surface reaction W(CH3)6* → W(CH3)5* + CH3* over Si-terminated tetragonal WSi2(112) pre-covered by 14.5 Si atoms per square nanometre, 1.24 nm² cell by optB88-vdW//rev-vdW-DF2 (remark: the same calculation in rev-vdW-DF2 missed its lab check on clean surfaces' barriers; the search may have missed a lower arrangement of the layer) => TS energy vs. gas-phase reactant -0.08 eV
Al_6 adsorbed on TMS-functionalized α-cristobalite SiO2(101) (2.4 O-TMS and 2.4 OH groups per nm²), lowest form found, unreacted with the surface by HSE06+D3(BJ)//r2SCAN+rVV10 (remark: the same calculation in r2SCAN+rVV10 missed its lab check; may include a change of the surface itself; an atom lies within the surface; rests on an intact structure that is metastable against reacting with the surface) => per-atom atomisation energy of the adsorbed cluster into gas-phase atoms, leaving the clean slab 2.11 eV, splitting energy into 4-atom + 2-atom adsorbed clusters 2.84 eV